First-principles data

We ran r2SCAN+rVV10//rev-vdW-DF2 on the dissociation step H2(a) → 2 H(a) over Mo(110) with a Cp ligand density of 1.7 nm⁻² (1.75 nm² cell) (remark: the same calculation in rev-vdW-DF2 missed its lab check on clean surfaces' barriers; the clean surface's cell may differ in width) and found that its transition-state energy relative to that on the clean surface, both referenced to the gas phase is 0.05 eV. When the reaction Ru(PhEt)(chd)* → Ru(PhEt)* + chd* on Ru(0001) precovered with 5.0 O per nm² (1.59 nm² cell, PhEt: ethylbenzene, chd: 1,3-cyclohexadiene) is calculated with optB88-vdW//rev-vdW-DF2 (remark: the same calculation in rev-vdW-DF2 missed its lab check on clean surfaces' barriers; the clean surface's value is doubtful; DFT didn't follow the whole path; it binds differently on the clean surface), the transition-state energy relative to that on the clean surface, both referenced to the gas phase is 2.17 eV.